Calculated properties

| formula | space group | system | method | remark | result |
|---|---|---|---|---|---|
| CsCl-type LiAg | Pm-3m | (110) surface, 17.6 Å film | PBEsol | - | E_vac − E_F 3.51 eV |
| monoclinic Ba2MnO3(001) surface | C2/c | 19.0 Å film | PBE | not the ground state | mean NN distance 2.210 Å; distance between the top and bottom atomic planes of the slab 17.67 Å; minimum distance between any two atoms 1.916 Å |
| vacancy-ordered double perovskite cesium hexabromoplatinate(110) surface | - | 7.5 Å film | PBEsol | - | EA 4.73 eV |
| trigonal GaAl2P3(11-20) surface | P3m1 | 9.7 Å film | PBE | - | EA 4.61 eV |
| CdZnCl4 | C2/m | sheet, 1 layer | PBEsol+D3(BJ) | - | theoretical band gap 4.14 eV |
| MgAgAs-type LuNiSb(110) surface | - | 4.4 Å film | r2SCAN | - | VBM depth below vacuum 3.52 eV |
| orthorhombic NaIO2F2 | Cmcm | Hg-on-Na substitution, 1 in 4 | r2SCAN | - | largest local magnetic moment (spin contribution) 0.455 μ_B |
| orthorhombic CoFe(010) surface | Cmmm | 8.0 Å film | PBEsol | - | mean NN distance 2.387 Å; distance between the top and bottom atomic planes of the slab 6.127 Å; minimum distance between any two atoms 2.351 Å |
| body-centered cubic strontium(110) surface | - | 6.6 Å film | LDA | doubtful | density of states N(E) averaged over approximately E_F ± 0.2 eV 1.024 states/eV per atom |
| monoclinic ordered SnS1.75Se0.25 | Pm | free-standing 2D crystal, 1 layer | PBE+D3(BJ) | - | mean NN distance 2.592 Å; thickness between the outermost atoms 3.137 Å; unit-cell edge length a 6.376 Å; b 7.368 Å |
| L12 MnPt3 | Pm-3m | (111) surface, 6.8 Å film | PBE | - | mean NN distance 2.752 Å; distance between the top and bottom atomic planes of the slab 4.624 Å; minimum distance between any two atoms 2.731 Å |
| tetragonal Li2In5Ag | I4/mmm | - | r2SCAN | - | V/N 21.4 Å³/atom |